crystal	space group	system	method	remark	result
BaO6Ta2	P-31m	at 300 K	r²SCAN	-	frequency at which the normalised accumulated lattice thermal conductivity for 100 nm crystallites reaches 50% 61 cm⁻¹; frequency at which the normalised accumulated lattice thermal conductivity for 100 nm crystallites reaches 90% 233 cm⁻¹
Ba2CaCuF14Ga2	C2/c	-	r²SCAN	-	F_vib(50 K) 48 meV/atom; F_vib(100 K) 46 meV/atom; F_vib(200 K) 33 meV/atom; F_vib(298 K) 10 meV/atom; F_vib(600 K) -97 meV/atom; F_vib(1000 K) -298 meV/atom
Y2(CO3)2(C2O4)·2H2O	Cmcm	-	r2SCAN+rVV10	has imaginary modes	softest phonon mode frequency (negative if unstable) -61 cm⁻¹; highest phonon frequency ω_max 3584 cm⁻¹; highest Γ-point LO phonon wavenumber 3582 cm⁻¹
Ca3PSb	Pnma	at 600 K	r2SCAN+rVV10	-	lattice thermal conductivity κ_L 0.79 W m-1 K-1; phonon thermal conductivity of the isotopically pure crystal 0.79 W m-1 K-1; polycrystalline lattice thermal conductivity (100 nm grain size) 0.74 W m-1 K-1; phononic thermal diffusivity 0.59 mm²/s; constant-volume heat capacity 1.34 MJ/(m³ K); heat-capacity-weighted anharmonic linewidth (% of frequency) 7.9
AgGaS3Zn	Cm	-	r²SCAN	-	elastic modulus c46 -8.3 GPa
BaF10Ti2	C2/c	-	r²SCAN	-	highest phonon frequency ω_max 740 cm⁻¹; highest Γ-point LO phonon wavenumber 740 cm⁻¹; DOS-weighted average phonon frequency ω_av 300 cm⁻¹; Θ_D from the first moment of the phonon DOS 575 K; width of the largest phonon bandgap 0 cm⁻¹; zero-point energy 55.8 meV/atom
N3PSr2	Cmce	-	r²SCAN	-	high-frequency dielectric constant 4.76; lattice contribution to the static dielectric constant 10.3; optical index n 2.18; Δn 0.047; below-bandgap Fresnel reflectance 0.138; electronic part of the polarisability (α_el) 11.5 Å³ per formula unit
Y4MgS7	Cm	-	r²SCAN	-	average LO phonon energy 28 meV